Computed values

* wolframite-type NiMoO4, gold dopant on a molybdenum site, 1 out of 4: r2SCAN meta-GGA (remark: not the ground state) total magnetic moment per cell 7 μ_B, maximum local spin moment 1.613 μ_B
* perovskite NaUO3, chlorine dopant on an oxygen site (4-fold site), 1 out of 24: r2SCAN meta-GGA total magnetic moment per cell 9 μ_B, maximum local spin moment 1.293 μ_B
* zinc-blende GaSb (space group F-43m), Ta substituting for Ga, 6.25% Ta: DFT (PBEsol) total magnetic moment per cell 1.931 μ_B, maximum local spin moment 1.013 μ_B
* Hf2SnS3Se3 (space group P3m1, No. 156), indium dopant on a tin site, 1 out of 4: rMS-RPBEl (remark: doubtful) total magnetic moment per cell 0.387 μ_B, maximum local spin moment 0.043 μ_B
* LaScBi2O6 (space group R3, No. 146), silicon dopant on a bismuth site (site 2 of 2), 1 out of 6: DFT (PBEsol) (remark: doubtful) total magnetic moment per cell 0.125 μ_B, maximum local spin moment 0.004 μ_B
* Li7AuN2 (space group Cmmm, No. 65), carbon dopant on a nitrogen site, 1 out of 12: r2SCAN+rVV10 total magnetic moment per cell 1.009 μ_B, maximum local spin moment 0.586 μ_B
* geikielite (MgTiO3) (space group R-3, No. 148), tungsten dopant on a titanium site, 1 out of 8: PBEsol+U total magnetic moment per cell 1.997 μ_B, maximum local spin moment 1.148 μ_B
* baddeleyite-type TiO2 (space group P2_1/c, No. 14), manganese dopant on a titanium site, 1 out of 8: SOGGA total magnetic moment per cell 3 μ_B, maximum local spin moment 2.689 μ_B